Computed values

Task: estimate the DFT (r2SCAN) result for C7 Ge1 (space group P-43m) (+1% biaxial strain parallel to (001)).
Answer: volume 7.3 Å³ per atom